First-principles data

- CuRu₃Y₄ (P4/mmm, #123): DFT (r2SCAN) color coordinate L* 77, colour parameter a* 2, CIELAB b* 7, chroma C* 7
- PtY₂Si₂ (P4/mbm, #127): DFT (r2SCAN) color coordinate L* 76, colour parameter a* 2, CIELAB b* 0.00, chroma C* 2
- Ag₅Sr₆ (Immm, #71): DFT (r2SCAN) color coordinate L* 74, colour parameter a* 4, CIELAB b* 3, chroma C* 5
- Mn₂NdSi₂ (I4/mmm, #139): DFT (r2SCAN) color coordinate L* 76, colour parameter a* -5, CIELAB b* 3, chroma C* 6
- ZnPdLa₄ (F4̄3m, #216): DFT (r2SCAN) color coordinate L* 86, colour parameter a* -2, CIELAB b* 8, chroma C* 8
- Mo₅VTa₄ (P4/mmm, #123): DFT (r2SCAN) color coordinate L* 78, colour parameter a* 1, CIELAB b* -1, chroma C* 1
- FeMnV₂ (Fm3̄m, #225): DFT (r2SCAN) color coordinate L* 76, colour parameter a* 0.00, CIELAB b* 1, chroma C* 1
- GaAu₂LaGe (P4/nmm, #129): DFT (r2SCAN) color coordinate L* 77, colour parameter a* -1, CIELAB b* 1, chroma C* 1
- Zr₂ScYN₄ (Imma, #74): DFT (r2SCAN) color coordinate L* 76, colour parameter a* 25, CIELAB b* 69, chroma C* 73
- Zn₆ZrSc (P6̄m2, #187): DFT (r2SCAN) color coordinate L* 78, colour parameter a* 0.00, CIELAB b* 4, chroma C* 4
- Ga₃Ir₂Ni (P4/mmm, #123): DFT (r2SCAN) color coordinate L* 74, colour parameter a* 4, CIELAB b* 6, chroma C* 8
- Sr3Ga2Ge2 (Immm): DFT (r2SCAN) color coordinate L* 72, colour parameter a* -1, CIELAB b* -5, chroma C* 5
- Sn₃Pd₁₂Te (P4/mmm, #123): DFT (r2SCAN) color coordinate L* 85, colour parameter a* -1, CIELAB b* 2, chroma C* 2
- IrNi₂Hf (P4/mmm, #123): DFT (r2SCAN) color coordinate L* 81, colour parameter a* 0.00, CIELAB b* -4, chroma C* 4
- Ga₂ZnCuCa (I4̄m2, #119): DFT (r2SCAN) color coordinate L* 80, colour parameter a* 0.00, CIELAB b* 10, chroma C* 10
- In₂Au₈Ca (C2/m, #12): DFT (r2SCAN) color coordinate L* 90, colour parameter a* -1, CIELAB b* 4, chroma C* 4